Computed values

- CoCu4, (0001)-oriented film, roughly 10 Å in thickness, corresponding to a {111} face of the cubic parent: HSE03 magnetization M 0.39 Bohr magnetons per atom
- trigonal RuIr2Co2 (#164), (10-10)-oriented surface, 4.6 Å slab: PBEsol+SOC magnetization M 0.73 Bohr magnetons per atom
- U2Pt2In (P4/mbm): MS-PBEl (remark: not the ground state) magnetization M 0.72 Bohr magnetons per atom
- rhombohedral MnHfF6 (#148): DFT-PBEsol magnetization M 0.62 Bohr magnetons per atom
- tetragonal FeIrPt6 (#139), (100)-oriented surface, 7.7 Å slab: HISS magnetization M 0.77 Bohr magnetons per atom
- tetragonal Cs2AuMnBr6 (#139), (100)-oriented surface, 3.9 Å slab: r2SCAN+rVV10 magnetization M 0.40 Bohr magnetons per atom
- orthorhombic AgCoCl3 (#36): DFT-PBEsol (remark: not the ground state) magnetization M 0.60 Bohr magnetons per atom
- cubic molybdenum(IV) oxide (#225): DFT-r2SCAN magnetization M 0.67 Bohr magnetons per atom
- tetragonal ErMn2Si2 (#139), (100)-oriented surface, 3.8 Å slab: r2SCAN+SOC magnetization M 1.92 Bohr magnetons per atom
- trigonal Fe2Co3Ga (#164), (10-10)-oriented surface, 3.4 Å slab: r2SCAN+rVV10 magnetization M 1.86 Bohr magnetons per atom
- TaV2N (C2/m), (001) surface, 8.4 Å film: HLE17 (remark: doubtful) magnetization M 0.50 Bohr magnetons per atom
- fcc nickel: DFT (LDA) magnetization M 0.60 Bohr magnetons per atom; vs observed: saturation moment per atom = 0.61 μB (fcc)